Calculated properties

r2SCAN+rVV10 run on polar orthorhombic ZrO2(111) thin film (space group Pca2_1) with silicon-terminated CoSi2(111) top and bottom electrodes shorted together, 6 cation planes thick, fluorite-type CoSi2 strained to fit the film, abrupt single-domain model, polarization counted from cubic fluorite, at the interface that the polarization points toward (remark: not checked against measurements) finished: surface density of contacts between the film's Zr and the electrode's Co = 6.6 per nm², minimum d(Zr–Co) across the interface (film Zr, electrode Co) = 3.08 Å, mean separation of film Zr and electrode Co atoms in contact across the interface = 3.24 Å
r2SCAN+rVV10 run on a shorted capacitor of polar (Pca21) Hf0.5Zr0.5O2 (001) between CoAl(110) electrodes, 8 cation planes thick, ordered alloy, CsCl-type CoAl strained to fit the film, abrupt single-domain model, polarization counted from cubic fluorite, at the interface that the polarization points toward (remark: not checked against measurements; the electrode is strained by up to 6.9%; the film reconstructed here) finished: surface density of contacts between the film's Zr and the electrode's Co = 10.1 per nm², minimum d(Zr–Co) across the interface (film Zr, electrode Co) = 2.73 Å, mean separation of film Zr and electrode Co atoms in contact across the interface = 3.08 Å, surface density of contacts between the film's Hf and the electrode's Co = 10.1 per nm², minimum d(Hf–Co) across the interface (film Hf, electrode Co) = 2.76 Å, mean separation of film Hf and electrode Co atoms in contact across the interface = 3.11 Å
r2SCAN+rVV10 run on polar orthorhombic Hf0.5Zr0.5O2(001) thin film (space group Pca2_1) with cobalt-terminated CoSi2(001) top and bottom electrodes shorted together, 8 cation planes thick, ordered alloy, fluorite-type CoSi2 strained to fit the film, abrupt single-domain model, polarization counted from cubic fluorite, at the interface that the polarization points toward (remark: not checked against measurements; the electrode is strained by up to 5.1%; the film reconstructed here) finished: surface density of contacts between the film's Zr and the electrode's Co = 15.1 per nm², minimum d(Zr–Co) across the interface (film Zr, electrode Co) = 2.91 Å, mean separation of film Zr and electrode Co atoms in contact across the interface = 3.11 Å
r2SCAN+rVV10 run on ferroelectric orthorhombic (Pca2_1) ZrO2(001) sandwiched between CoAl(110) electrodes under short-circuit conditions, 8 cation planes thick, CsCl-type CoAl strained to fit the film, abrupt single-domain model, polarization counted from cubic fluorite, at the interface that the polarization points toward (remark: not checked against measurements; the electrode is strained by up to 6.5%; the film reconstructed here) finished: surface density of contacts between the film's Zr and the electrode's Co = 20.0 per nm², minimum d(Zr–Co) across the interface (film Zr, electrode Co) = 2.76 Å, mean separation of film Zr and electrode Co atoms in contact across the interface = 3.11 Å, surface density of contacts between the film's Zr and the electrode's Al = 20.0 per nm², minimum d(Zr–Al) across the interface (film Zr, electrode Al) = 2.81 Å, mean separation of film Zr and electrode Al atoms in contact across the interface = 3.12 Å